Computed values

Task: estimate the r²SCAN+rVV10 with HSE06 band edges result for F on Te's site in InGeTe3 (P-31m).
Answer: ε(-1/+1) − E_v 0.63 eV and E_c − ε(-1/+1) 0.42 eV

Q: What does hybrid DFT (HSE06) give for Bi on Si's site next to Sb on Si's site in diamond cubic Si (Fd-3m) (remark: shallow levels aren't counted)?
A: The max. stable charge state is 2 e and the most negative stable charge state is 0 e.

Task: estimate the r²SCAN+rVV10 with HSE06 band edges result for an Y substitutional on Sr in SrLaSbTe (R3m) (optimal growth conditions for forming the defect).
Answer: formation energy in the +1 charge state with the Fermi level at the valence band maximum -0.67 eV and formation energy in the 0 charge state with the Fermi level at the valence band maximum 0.22 eV

Q: What does r²SCAN+rVV10 give for ErMo(CN)8·4H2O (P4/nmm) (remark: 4f levels left out)?
A: The single-layer electron affinity is 5.90 eV, the layer thickness between outermost atomic planes is 7.07 Å, the lattice strain on going from bulk to free-standing monolayer is -3.8 %, the repeat distance per layer in the bulk is 7.66 Å and the shortest interlayer contact is 1.83 Å.